Calculated properties

| formula | symmetry | case | functional | κC/(κP + κC) at room temperature (phonon BTE, ML potential) [%] | MLIP-BTE ratio of four-phonon to total scattering for heat-conducting modes at room temperature [%] | phonon mean-free-path at a normalised accumulated thermal conductivity of 0.5 at room temperature (Peierls–Boltzmann equation, ML interatomic potential) [nm] | aa component of the lattice thermal conductivity tensor at room temperature (phonon Boltzmann equation, ML interatomic potential) [W m-1 K-1] | phononic thermal conductivity κph parallel to the crystallographic b axis at room temperature from the BTE with a machine learning potential (MLP) [W m-1 K-1] | MLIP-based BTE lattice thermal conductivity along c at room temperature [W m-1 K-1] |
|---|---|---|---|---|---|---|---|---|---|
| K5NaNi4O8 | Amm2 | temperature: 300 | Boltzmann equation in PET-OMat, on a structure that the potential relaxed and DFT didn't | 16.31 | 11.5 | 7.3 | 3.48 | 2.14 | 1.40 |
| iron tellurate | P42/mnm | temperature: 300 | Boltzmann equation in PET-OMat, on a structure that the potential relaxed and DFT didn't | 2.26 | 3.5 | 53.6 | 14.53 | 14.53 | 20.39 |
| PbGa2Te4 | I4 | temperature: 300 | Boltzmann equation in PET-MAD, on a structure that the potential relaxed and DFT didn't | 6.38 | 8.8 | 24.0 | 0.81 | 0.81 | 1.61 |
| ZnAl2GeN4 | Pmn21 | temperature: 300 | Boltzmann equation in PET-MAD, on a structure that the potential relaxed and DFT didn't | 0.25 | 2.6 | 459.3 | 71.75 | 67.46 | 71.70 |